Formula  Symmetry  System  Functional  Remark  Result
Fr3HF2  No. 164  -  HLE17  -  electron effective mass m* 0.47 m_0
zirconium platinum germanide ZrPtGe  No. 62  under biaxial strain of +1% in the (001) plane  DFT-LDA  -  DOS within ~0.4 eV of EF 0.319 states/eV per atom
silver scandium sulfide AgScS2  No. 156  -  hybrid DFT (HSE06)  -  ρ_calc 4.286 g cm⁻³; average nearest-neighbor distance 2.518 Å; cell parameter a 3.784 Å; lattice parameter c 6.779 Å; average nearest-neighbor distance at the 6-coordinate Sc site 2.592 Å
intermetallic AgCu3Sn3  No. 107  -  DFT (PBEsol)  -  computed E_gap 0.00 eV
ordered AgCNSe0.5S0.5  No. 6  -  PET-MAD-S 1.6 (machine-learned potential)  -  cell volume per atom 24.3 Å³ per atom
cadmium cobalt fluoride CdCoF5  No. 71  treated as non-magnetic  DFT-LDA  doubtful: it includes the strain energy of another functional's geometry  total energy with respect to the ferromagnetically initialised solution -237.7 meV per Co atom
CsRbLi2SiO4  P-1  -  M08-SO  -  computed lowest direct bandgap 8.328 eV
BiSbO4  No. 141  -  DFT (r2SCAN)  -  ΔHf -1.32 eV per atom
ordered Mg0.4Zn0.6Se0.6Te0.4  No. 160  -  TM  doubtful: it includes the strain energy of another functional's geometry  ΔHf -0.69 eV per atom
intermetallic CaLaSn4  No. 216  -  MACE-MPA-0 (machine-learned potential)  -  lowest ω_opt(Γ) (< 0 if imaginary) -29.17 cm-1
TiW4Si3C8  No. 156  -  PET-MAD-S 1.6 (machine-learned potential)  -  ΔHf 0.20 eV per atom
intermetallic SrAuIn3  No. 107  -  DFT-LDA  -  DOS within ~0.2 eV of EF 0.399 states/eV per atom